With HSE06 hybrid DFT, we obtain for HfAuSn (#216) an elastic stiffness c44 of 35.53 GPa, a Poisson's ratio ν_H in the Hill approximation of 0.385, a polycrystalline longitudinal sound velocity of 3.644 km s⁻¹, a shear sound speed (polycrystalline) of 1.578 km s⁻¹ and a Debye temperature (elastic) of 188.1 K.
With r2SCAN+D3(BJ), we obtain for Na2TlNbO4 (#121) (remark: without LO-TO splitting) a highest Γ-point phonon frequency of 809 cm-1.
With r2SCAN meta-GGA, we obtain for In3SbTe2 (#139) a min. optical phonon freq. at Γ (imag. as negative) of 30.43 cm-1.
With GGA-PBEsol, we obtain for ordered Na1.5Li0.5O (#115) a min. optical phonon freq. at Γ (imag. as negative) of -61.83 cm-1, an average high-frequency dielectric constant of 3.141, a long-wavelength index of refraction (isotropic average) of 1.772 and an optical anisotropy Δn (n_e − n_o) of 0.001.
With vdW-DF-cx, we obtain for cubic Na3Sb (Fm-3m) (+1% uniaxial strain along [001], other dimensions held) an elastic strain energy of 0.217 meV/atom and a uniaxial stress (+ tensile, − compressive) of 0.238 GPa.
With WC, we obtain for GaNbO4 (C2/m) (-0.75% biaxial strain in the (001) plane) a computed smallest valence-to-conduction band gap at the same k-point of 3.784 eV.
With r2SCAN meta-GGA, we obtain for GaScInN3 (#44) a hole conductivity effective mass (directional harmonic mean) of 0.480 m_0.
Calculations on AuAlF6 (#148) (on the lattice of CuAlF6) with SevenNet-0 (machine-learned potential) (remark: without LO-TO splitting) yield a highest Γ-point phonon frequency of 581 cm-1.
With r2SCAN meta-GGA, we obtain for MgMoIr2 (#123) a cell volume per atom of 14.9 A^3/atom.
Calculations on Hf3TaCN3 (#47) with r2SCAN meta-GGA yield a formation energy of -1.51 eV atom⁻¹.
Calculations on Ga2AlP2N (#119) with r2SCAN meta-GGA yield a formation energy of -0.44 eV atom⁻¹.
With HISS, we obtain for Mo4Ag (#87) a near-Fermi-level density of states (DOS, window half-width ≈ 0.2 eV) of 0.738 states/eV per atom.
Calculations on Al3BN4 (#215) (+1% biaxial strain in the (110) plane) with HSE06+BSE yield a n_BSE(589 nm) of 2.229.
Calculations on NbRhCo4 (#216) with OFR2 yield a near-Fermi-level density of states (DOS, window half-width ≈ 0.2 eV) of 1.370 states/eV per atom, a degree of spin polarisation around E_F of -67.89 % and a maximum site-projected spin moment of 1.565 μB.
Calculations on Ga4AlAs5 (Imm2) with GGA-PBEsol (remark: doubtful) yield an average high-frequency dielectric constant of 12.90, an isotropic average of the lattice thermal conductivity tensor at room temperature of 27.05 W/mK, a direction-averaged lattice contribution to the thermal conductivity at room temperature with every element isotopically pure of 27.40 W/mK and a long-wavelength index of refraction (isotropic average) of 3.592.
Calculations on Au2SbTe (#187) (on the lattice of Cu2SbTe) with LDA (VWN) (remark: doubtful) yield an average Fermi velocity of 10.72 10⁵ m/s.